Simulation summary

Q: What does DFT-r2SCAN give for a (0001)-oriented surface of LaLi3As2 (P-3m1)?
A: The surface energy is 0.58 J/m^2.